Calculations on C1 Cr2 Lu2 Si2 in Fmmm with r2SCAN+rVV10 yield a N(E) within ~0.4 eV of EF of 0.657 states/eV per atom.
With r²SCAN, we obtain for a (110)-oriented Mg1 Sn1 Sr2 surface in Fm-3m (film 11.3 angstroms in thickness) a surface energy γ of 0.52 J/m².
Calculations on a (010)-oriented Al3 Co1 Ir1 Ni1 surface in Amm2 (film 8.2 angstroms in thickness) with PBEsol yield a magnetic moment of 0.00 μB/atom.
With r²SCAN, we obtain for a (11-20)-oriented Al3 Co1 Cu1 surface in R3m (film 6.8 angstroms in thickness) (remark: doubtful) a surface energy γ of 1.27 J/m².
With r²SCAN, we obtain for Fe4 Ga1 In1 Y4 in C2/m a polycrystalline shear wave velocity of 2.457 km/s and an elastic-constant Debye temperature TD of 301.3 K.
With LDA, we obtain for a (001)-oriented Ag4 Cu1 surface in Cmcm (film 4.0 angstroms in thickness) (remark: doubtful: the k-mesh, or the interpolation on it, may be too coarse) a N(E) within ~0.2 eV of EF of 0.377 states/eV per atom.
Calculations on Cr1 Zn8 in I4/mmm with SevenNet-0 (machine-learned potential) yield a Hill shear modulus of 2.86 GPa, a VRH Young's modulus of 8.45 GPa, an elastic modulus C11 of 74.43 GPa, an elastic modulus C12 of 71.33 GPa, an elastic modulus C13 of 62.01 GPa and an elastic modulus C33 of 85.57 GPa.
With r2SCAN+SOC, we obtain for Al1 La1 Pd4 in Cmmm a N(E) within ~0.4 eV of EF of 0.340 states/eV per atom.
With PBEsol, we obtain for MgAl2SnO6 in R3 an elastic modulus C33 of 317.2 GPa, an elastic modulus C44 of 103.6 GPa, an ω_max(Γ) of the simulation cell of 689.9 cm⁻¹, a Voigt-Reuss-Hill Poisson ratio ν_VRH of 0.260, a polycrystalline longitudinal sound velocity of 8.299 km/s and a polycrystalline shear wave velocity of 4.727 km/s.
Calculations on Ca3LaZn8 in P3 with r2SCAN+SOC yield a N(E) within ~0.4 eV of EF of 0.458 states/eV per atom.
Measurements on I (Cmce) find a band gap of 1.35 eV (electrical and photoconductivity measurements). With rVV10, we obtain for I in Cmcm (remark: doubtful: it relaxed to a cell whose proportions differ from the given one's by over 8%) a calculated largest gap near EF of 0.825 eV and a calculated occupied-unoccupied gap of 0.825 eV.
Calculations on the (001) surface of Rh5CuAl6 in Immm (12.8 Å film) with r²SCAN yield a surface energy γ of 1.73 J/m².
Calculations on a neutral native Ru interstitial (Ru_i) in La1 Ru3 Ta2 in P4/mmm (24-atom host supercell) with HSE06 yield a N(E) within ~0.4 eV of EF of 0.481 states/eV per atom.
Calculations on neutral interstitial O (O_i) in In1 S1 Ti2 in R3m (28-atom host supercell) with HISS yield a N(E) within ~0.4 eV of EF of 0.479 states/eV per atom.
Calculations on a (100)-oriented Al1 As2 Ga1 surface in Imm2 (film 9.3 angstroms in thickness) with PBEsol yield a surface energy γ of 0.58 J/m².
Calculations on a Cd substitutional on Ti (Cd_Ti) in 1T-TiS2 (1/9 substitution) with r2SCAN+D3(BJ) yield an a-axis length of 3.441 Å, a lattice constant c of 5.588 Å, an average distance from the impurity site to the 6 nearest atoms of 2.608 Å and a relative change in mean atomic volume of 0.280 %.
Calculations on a (010)-oriented Al2 Ga2 In1 Sb5 surface in Cm (film 4.4 angstroms in thickness) with r²SCAN yield a surface energy γ of 0.46 J/m².
With PBEsol, we obtain for the neutral Si vacancy (V_Si) (site 3 of 9) in Ge4 Si9 Sn1 in R3m (42-atom host supercell) a N(E) within ~0.4 eV of EF of 0.162 states/eV per atom.
With PBEsol+DMFT, we obtain for a Cu substitutional on Ta (Cu_Ta) in M-YTaO4 in C2/c (doped with 12.5% copper) a maximum dynamically screened moment of a d shell in the paramagnetic state of 0.000 μ_B and a maximum instantaneous local moment of a d shell of 0.865 μ_B.
Calculations on As5 Ga2 In4 Sb1 in P1 with r²SCAN yield a calculated occupied-unoccupied gap of 0.000 eV.
With LDA, we obtain for a Re substitutional on Hf (Re_Hf) in 1T-HfS2 in P-3m1 (1/9 substitution) a net spin magnetic moment per cell of 2.999 μ_B and a maximum spin magnetic moment on a single atom of 1.802 μ_B.
Calculations on Ag1 Cu1 La1 Y1 in P4mm with HSE06 yield a calculated bandgap energy of 0.00 eV.
With PBEsol, we obtain for the neutral K vacancy (V_K) in B2 K1 O6 Ta1 in Pmn2_1 (supercell size: 40 atoms, reference: pure elements) an E_f of 4.95 eV.
With TM, we obtain for a sheet of Mo1 S1 Se3 W1 in P2_1/m (2-layer) an electron effective mass of 0.82 m_0.
Calculations on Br4 Cl2 Ni1 Rb2 in I4/mmm with PBEsol yield a lowest q = 0 optical phonon frequency ν_opt (minus sign if imaginary) of 27.87 cm⁻¹.
Calculations on a Hf substitutional on Zr (Hf_Zr) in Ir3 Mg2 Zr1 in P2/m (1/8 substitution) with SCAN+rVV10 (remark: doubtful: it includes the strain energy of another functional's geometry) yield a substitution energy of -0.34 eV.
With PBEsol, we obtain for Zn substituting for Al in Zr5AlC2 in P-6m2 (1 in 4) a N(E) within ~0.4 eV of EF of 0.639 states/eV per atom.
With DD-r2SCANH, we obtain for a S substitutional on Cl (S_Cl) in Cl4 Cs2 O2 Os1 in I4/mmm (doped with 6.25% sulfur) a calculated largest gap near EF of 4.568 eV, a calculated occupied-unoccupied gap of 4.568 eV, a net spin magnetic moment per cell of 1 μ_B and a maximum spin magnetic moment on a single atom of 0.518 μ_B.
With PET-MAD-S 1.6 (machine-learned potential), we obtain for WTiSi2C4 in P3m1 (remark: doubtful: the cell is unstable against strain in DFT) a Hill shear modulus of 101.9 GPa, a VRH Young's modulus of 260.6 GPa, an elastic modulus C11 of 339.8 GPa, an elastic modulus C12 of 101.8 GPa, an elastic modulus C13 of 116.9 GPa and an elastic modulus C33 of 427.4 GPa.
With PET-MAD-S 1.6 (machine-learned potential), we obtain for a (100)-oriented Pt5 Rh1 surface in Cmmm (film 7.8 angstroms in thickness) a surface energy γ of 2.05 J/m².
Calculations on Zr2TiNbN4 in P-6m2 with PBEsol yield a N(E) within ~0.2 eV of EF of 0.410 states/eV per atom, a Hill shear modulus of 153.3 GPa, a VRH Young's modulus of 390.1 GPa, an elastic modulus C11 of 518.2 GPa, an elastic modulus C12 of 169.0 GPa and an elastic modulus C13 of 152.8 GPa.
Calculations on the neutral S vacancy (Vac_S) (next to 1 Hf and 2 V) in a sheet of Hf1 S2 Se2 V1 (supercell size: 36 atoms, reference: pure elements) with LDA (remark: doubtful: it includes the strain energy of another functional's geometry) yield an E_f of 1.81 eV.